DFT results

K3Sr5Sm4AsS11 (Pmma)
functional: r2SCAN+rVV10
E_form: -2.25 eV/atom

SnAs₃ (R-3m)
functional: r2SCAN+rVV10
E_form: -0.01 eV/atom

Cr₅Si₃ (I4/mcm), NSP calculation
functional: r²SCAN
E_form: -0.13 eV/atom
experiment: Cr5Si3 (I4/mcm): formation enthalpy -211.4 kJ/mol, or -0.2739 eV/atom (298 K)

CsScHf3N5 (R3m), no spin
functional: r2SCAN+rVV10
E_form: -1.79 eV/atom

Ru₈Bi₂BaO₂₄ (P2₁/m)
functional: r2SCAN+rVV10
E_form: -1.26 eV/atom

Na₇Pr₁₆CuGeRu₇O₄₈ (P-1)
functional: HSE
E_form: -2.38 eV/atom

MgCa₃Te₄ (Pm-3m)
functional: r²SCAN
E_form: -1.66 eV/atom

ordered Ga₀.₅Al₀.₅F₃ (R-3)
functional: r²SCAN
E_form: -3.38 eV/atom